ZrFeNi₂Pd₂ (No. 44) was studied in EAM (force field), where its frequency of the highest optical mode at Γ in the computed cell equals 379.6 cm^-1. Ti substituting for Se in TeSeO4 (Cc) (1 in 4) was studied in DD-RSH-CAM, where its calculated largest energy gap near the Fermi level equals 5.140 eV and its calculated gap between the highest occupied and lowest unoccupied levels equals 5.140 eV.